Formula; Symmetry; System; Method; Remark; Result
O at the coherent interface of Rh(111) with Ru(0001); -; one solute atom per 0.75 nm², matched at 1:1 surface cells, rotated by 0°, Ru strained by -0.6% and -0.6%; r²SCAN; "not checked against measurements; an idealized interface, with no sites tried inside the Ru"; solute binding energy at the most stable site relative to an interstitial site in bulk Rh, negative if bound -0.22 eV
reaction Rh(Me-amd)(CO)2(g) + 9/4 O2(g) → Rh(s) + 2 CO2(g) + 2 HCN(g) + 2 CO(g) + 3 H2(g) + 1/2 H2O(g); -; Me-amd: N,N'-dimethylacetamidinate; optB88-vdW//rev-vdW-DF2; this method missed its lab check, putting depositions too far uphill; "reaction energy (electronic) -4.38 eV; reaction free energy at 200 °C with each gas at 1 bar -9.12 eV; reaction free energy at 300 °C with each gas at 1 bar -9.94 eV; reaction free energy at 400 °C with each gas at 1 bar -10.77 eV"
hexagonal AlN; P6₃mc; N primary knock-on atom (PKA), hexagonal wurtzite lattice, struck atom bound to 4 aluminum atoms, cell of 192 atoms at 0 K, knocked away from one of them at roughly 3° to the bond line, 68° from heading straight for a bonded atom and 106° from the hexagonal axis, initial line of flight missing the nitrogen atom 4.1 Å ahead by 1.4 Å, a single recoil of 22.6 eV; HSE06 on r²SCAN geometries; not checked against measurements; max. PE over trajectory frames (perfect lattice taken as zero) 17.56 eV
interstitial H near the interface of SiO2 on Si0.75Ge0.25(001) strained to Si; -; 5.4 Å into the amorphous SiO2 from interface 1, bonded to 1 O at charge +1, bonded to 1 Si at charge -1; r²SCAN; "one site in one model; one charge is only metastable; its depth differs with its charge; the same calculation in HSE06 missed its lab check"; defect transition level (0/-1) above E_V of Si₀.₇₅Ge₀.₂₅ -0.10 eV
adsorbed CCHCHCHC on Ru(0001); -; -; r²SCAN+rVV10//rev-vdW-DF2; the same calculation in rev-vdW-DF2 missed its lab check; energy of formation from CH₄(g) and H₂(g) 4.27 eV
hexagonal Co; P6₃/mmc; brittle cleavage along a (0001) sheet of Se solutes occupying Co lattice sites, Se areal density 4.78 nm⁻², i.e. 1 per 4 in-plane primitive cells, uncharged cell, interlayer spacing 1.98 Å at the cut; PBEsol; -; "decohesion energy without relaxation at a separation of 0.25 Å beyond the equilibrium interplanar spacing 0.336 J/m^2; decohesion energy without relaxation at a separation of 0.45 Å beyond the equilibrium interplanar spacing 0.842 J/m^2; decohesion energy without relaxation at a separation of 0.51 Å beyond the equilibrium interplanar spacing 1.005 J/m^2; decohesion energy without relaxation at a separation of 0.65 Å beyond the equilibrium interplanar spacing 1.381 J/m^2; decohesion energy without relaxation at a separation of 0.9 Å beyond the equilibrium interplanar spacing 1.991 J/m^2; decohesion energy without relaxation at a separation of 1.4 Å beyond the equilibrium interplanar spacing 2.864 J/m^2"
amorphous InGaZnO_x (In/Ga/Zn molar ratio 1/3/6); -; "Zn atom (bonded to 4 O; to 5 O without the defect; 2.88 Å from the defect) at an O vacancy holding one H (charge +1; as H on metal; the missing O was bonded to 1 Ga and 3 Zn; nearest metals Zn at 1.7 Å, Zn at 1.9 Å, Zn at 2.2 Å, Ga at 2.9 Å and Zn at 2.9 Å)"; LAK on r²SCAN geometries; "such values missed their lab check; a learned potential made the glass"; ⁶⁷Zn quadrupolar coupling constant C_Q 46.2 MHz
atomic Al adsorbed on Al/Ni-terminated NiAl(110) precovered with 10.7 O per nm²; -; lateral cell area: 0.94 nm²; rev-vdW-DF2; -; "net atoms-in-molecules (AIM) charge of the adsorbate 2.44 e; change in surface work function after adsorption -0.72 eV; largest harmonic frequency of the adsorbed species 462 cm⁻¹"
MgAl₂O₄ in the amorphous state; -; reaction Mg-O + H2O → Mg-OH + H-O of one molecule with one Mg-O bond, at one 2.14 Å bond picked for a low product, with the attacked Mg bonded to 5 O, and the leaving O to 2 Al and 2 Mg at angles of 106°, 116° and 130° to the bond; r²SCAN+rVV10; "not checked against measurements; a learned potential made the glass; other bonds change too; the search is unsure in glasses with a metal; includes a lasting rearrangement of the glass"; E(pre-reaction complex) − E(empty glass) − E(free molecule) -0.42 eV
zb-GaN:Zn,Mo with Zn on 6.25% and Mo on 2.08% of cation sites; -; fully relaxed, single Ga₄₄Zn₃MoN₄₈ SQS; HSE06 on r²SCAN+rVV10 geometries; this method missed its lab check; computed band gap (counting any defect levels) 2.2 eV
surface reaction MoCl₅* + H* → MoCl₄* + HCl* on the Si-terminated Mo₃Si(110) surface; -; -; r²SCAN+rVV10//rev-vdW-DF2; this method puts whole depositions too far uphill; energy of reaction with all species adsorbed separately 0.68 eV
gaseous Zn(OiPr)2; -; name: diisopropoxozinc; binary-encounter-Bethe (BEB) theory on Hartree-Fock orbitals with an ωB97M-V threshold; not checked against measurements; "k_iz (Maxwellian, T_e = 2 eV) 3.6e-16 m³/s; k_iz (Maxwellian, T_e = 3 eV) 3.1e-15 m³/s; k_iz (Maxwellian, T_e = 5 eV) 2.2e-14 m³/s; k_iz (Maxwellian, T_e = 10 eV) 1.3e-13 m³/s"